According to r2SCAN, an In atom (bonded to 6 O; 3.76 Å from the defect) (the higher in coupling of 2 such) at an O vacancy holding two H (charge 0; as two H on metals; the missing O was bonded to 4 In; nearest metals In at 2.1 Å, In at 2.2 Å, In at 2.4 Å, In at 2.6 Å and In at 3.8 Å) in amorphous indium gallium zinc oxide with an atomic ratio of In:Ga:Zn = 3:1:1 (remark: such values missed their lab check, which had only other elements; a learned potential made the glass; the structure isn't a minimum in HSE06) has a ¹¹⁵In NQCC (C_Q) of 222 MHz and an EFG asymmetry parameter η of 0.32.
At the r2SCAN+rVV10 level, the reaction O(surface) + H2S(g) → S(surface) + H2O(g) on rearranged form of bare monoclinic ZrO2(001), after replacing 2.8 O per nm² by S (1.07 nm² cell) (remark: not checked against measurements) shows an average reaction energy from zero to this coverage of -0.30 eV and a mean energy change of the reaction on going from 0.9 nm⁻² to this coverage of -0.26 eV.
According to optB88-vdW//rev-vdW-DF2, the reaction Zn(C2H5)2* → Zn(C2H5)* + C2H5* on Mo(110) precovered with 2.3 acac per nm² (1.75 nm² cell, acac: acetylacetonate) (remark: the same calculation in rev-vdW-DF2 missed its lab check on clean surfaces' barriers; the layer has a lower arrangement that the search missed; the clean surface's cell may differ in width) has a change in transition-state energy from the clean surface, with both energies relative to the gas of 0.60 eV.
At the r2SCAN+rVV10//rev-vdW-DF2 level, the reaction Al(CH3)F2* → Al(CH3)F* + F* on Al-terminated D023-ZrAl3(110) (remark: this method puts whole depositions too far uphill) shows a ΔE of reaction with adsorbates at infinite separation of 0.29 eV.
According to r2SCAN+rVV10, initially bare GaN(10-10), after adsorbing 8.1 Cl per nm² (0.99 nm² cell) (remark: a rebuilt layer, which a real surface needn't reach; from a provisional projection) has an average ICOHP per intact Ga–N backbond prior to modification, for raised surface Ga coordinated to 2 added Cl of -6.12 eV and an ICOHP_avg of retained Ga–N back bonds following the modification step (lifted surface Ga coordinated by 2 introduced Cl) of -3.79 eV.
According to HSE06 on r2SCAN geometries, an H atom (neighbours Zn at 1.69 Å (which has 4 O), Zn at 1.71 Å (3 O); nearest O at 2.50 and 2.57 Å) at interstitial H (charge -1; as H on metal; nearest metals Zn at 1.7 Å, Zn at 1.7 Å, Zn at 2.8 Å, Zn at 3.1 Å and Ga at 3.2 Å) in amorphous Ga-Zn mixed oxide with a molar Ga-to-Zn ratio of 1:1 (remark: such values missed their lab check, which had only other elements; a learned potential made the glass; usually not the lowest form at this charge) has an electric quadrupole coupling constant C_Q of the ²H nucleus of 0.044 MHz and an EFG asymmetry parameter η of 0.83.
At the r2SCAN on r2SCAN+rVV10 geometries level, the reaction Si-OH + HBr → Si-Br + H2O of one molecule with one Si-OH bond in SiO2 (amorphous, Si:OH = 6:1, model formula Si36O75H6) (at one 1.61 Å bond picked as typical, with the attacked Si bonded to 4 O, and the leaving O to 1 H and 1 Si at an angle of 120° to the bond) (remark: not checked against measurements; the glass is a bond-switching model) shows a ΔE(free molecule + empty glass → pre-reaction complex) of 1.14 eV.
According to LDA, orthorhombic antipolar Hf0.5Zr0.5O2 (space group No. 61, Pbca) containing barium on 6.25% of its cation sites and charge-balancing oxygen vacancies on 3.12% of its O sites (clamped to the polar phase's (111) plane at 0% biaxial strain, in its own lowest orientation, one quasi-random Hf15Zr15Ba2O62 cell) (remark: not checked against measurements) has an energy relative to the polar o-phase (Pca2_1) film of -23.4 meV per formula unit.
According to PBEsol on HSE06 geometries, W substituting for Al (W_Al) in wurtzite AlN (space group P63mc, hexagonal) (charge -1, spin 2, about Cs symmetry, nucleus: Al with 4 N at 1.85 to 1.91 Å, 2.92 Å from the atom with the most spin, mean of 2 alike) (remark: sensitive to the k-mesh; the isotropic part lacks core polarization) has an isotropic hyperfine parameter a for ²⁷Al of 8.30 MHz and a ²⁷Al anisotropic hyperfine constant b (A∥ = a + 2b) of 1.12 MHz.
According to harmonic transition-state theory on optB88-vdW//rev-vdW-DF2, CH3CCHCCH2* → CH2CCHCCH2* + H* on Al/Cu-terminated η2-CuAl(001) (axes b < c < a) (remark: the same calculation in rev-vdW-DF2 missed its lab check on barriers) has a log10 of the rate constant of the forward reaction in s⁻¹ at 200 °C of 1.3, a log10 of the rate constant of the forward reaction in s⁻¹ at 300 °C of 3.2, a log10 of the rate constant of the forward reaction in s⁻¹ at 400 °C of 4.6 and a 300 °C reverse rate constant per site at unit coverages, log10(k/s⁻¹) of 5.1.
According to r2SCAN, an O vacancy with added 2 H near the interface of SiO2 on relaxed Si0.25Ge0.75(001) (0.0 Å into the amorphous SiO2 from interface 1) (remark: one site in one model; not checked against measurements) has an energy of reaction for passivation, with the atomic chemical potential fixed by H2 molecules and EF at the centre of the Si0.25Ge0.75 band gap (negative if energy is released) of -0.02 eV.
According to r2SCAN, a defect pair of Lu substituting for Hf and C substituting for O (Lu_Hf–C_O) in monoclinic HfO2 (space group P21/c, monoclinic) (charge +3, on the O site with 3 Hf at 2.04 to 2.14 Å) has a Bader charge of one O atom 1.2 Å from the defect center of -1.36 e, a Bader charge of one O atom 2.0 Å from the defect center of -1.36 e, a Bader charge of one O atom 2.2 Å from the defect center of -1.35 e, a Bader charge of one Hf atom 2.6 Å from the defect center of 2.65 e, a mean Bader charge on 2 O atoms at 2.8 Å from the defect centre of -1.34 e and a Bader charge of one Hf atom 2.9 Å from the defect center of 2.64 e.
According to r2SCAN+rVV10, the band of the bend of OH bonded to two Ir (mixed with the bend of CH bonded to two C and Ru; the lower in wavenumber of 2 such; one mode per cell) at the reacting site after the step RuCp2 → C10H9Ru* + H* (RuCp2 dissociates at a C-H bond of a ring) on O/Ir(111) at θ = 1/4 ML, fcc hollow sites, (2×2) (1.0 nm² cell) (remark: the product may have lower forms) has a contribution of the assigned motion to the band of 58 %.
According to r2SCAN, a Ga atom (bonded to 4 O; 3.04 Å from the defect) at interstitial H (charge -1; as H on metal; nearest metals Ga at 1.5 Å, Ga at 2.5 Å, Ga at 2.8 Å, Ga at 3.0 Å and Ga at 3.2 Å) in amorphous Ga2O3 (remark: not checked against measurements; a learned potential made the glass; usually not the lowest form at this charge; includes a lasting rearrangement of the glass; without the cell's charged background, about 0.2 eV higher per unit of positive charge; with the core hole its sign may differ) has an initial-state Ga 1s core-level binding energy shift relative to the Ga average in the defect-free film of 0.26 eV and a Ga 1s binding energy shift in the initial-state approximation, relative to the same atom without the defect of 0.13 eV.
At the PBEsol level, the band of the antisymmetric B-H stretch of BH2 bonded to B (one mode per cell) at the reacting site after the step Si-H* + B2H6 → Si-B2H5* + H2 on Si(100)-(2×1), with one H on each dimer atom (1.2 nm² cell) (remark: not checked against measurements; the product may have lower forms) shows an infrared intensity per cell for polarization perpendicular to the surface of 38 km/mol.
At the r2SCAN on HSE06 geometries level, a defect pair of Ti substituting for In and Mg substituting for In (Ti_In–Mg_In) in bixbyite In2O3 (space group Ia-3, cubic) (charge +1, spin 1/2, on the In site with 6 O at a mean 2.18 Å and the In site with 6 O at a mean 2.19 Å, about C1 symmetry, nucleus: Mg with 6 O at 2.07 to 2.48 Å, part of the defect, 2.48 Å from the atom with the most spin) (remark: a lower, rearranged state exists; the isotropic part lacks core polarization) shows an isotropic hyperfine constant a(²⁵Mg) of 0.53 MHz and a b(²⁵Mg) = (A∥ − a)/2 of -0.14 MHz.